With HSE06, we obtain for NaLi2Bi3S6 (space group C2/m) ((010) plane strained biaxially by +3%, remaining dimensions unchanged) a calculated minimum vertical band gap of 2.171 eV.
With LDA, we obtain for PbSiCSn (space group R3m) a mean atomic volume of 20.1 Å³/atom.
With r2SCAN, we obtain for Zr7P4O8 (space group P-1) (+1.5% uniaxial strain along [010]) a lattice parameter along the a axis of 6.454 angstrom, a lattice parameter b of 6.840 angstrom, a c-axis lattice parameter of 7.771 angstrom, a density ρ of 4.789 g/cc, a mean nearest-neighbour (NN) spacing of 2.203 angstrom and a minimum distance from P to its nearest neighbors of 2.542 angstrom.
Calculations on Sc2YAl3O9 (space group Cmmm) (under 4 GPa pressure) with PBE yield a calculated minimum vertical band gap of 2.057 eV.
Calculations on ordered Ge1.5Si1.5N4 (space group P-6) ((0001) plane strained biaxially by -3%, remaining dimensions unchanged) with PBEsol yield a CBM effective mass of 0.41 mₑ.
Calculations on W2Re (space group Fmmm) (-1% biaxial strain in the (001) plane) with LDA yield a density of electronic states g(E) within roughly 0.2 eV on either side of the Fermi level of 0.754 states/eV per atom and a Fermi velocity averaged over the Fermi surface of 6.943 10⁵ m/s.
Calculations on NbW4GeSi9 (space group I4mm) with MACE-MPA-0 (machine-learned potential) yield an E_form of -0.34 eV per atom.
Calculations on ordered Sc0.5In0.5N (space group R-3m) with vdW-DF-cx yield a bulk elastic modulus of 189 GPa.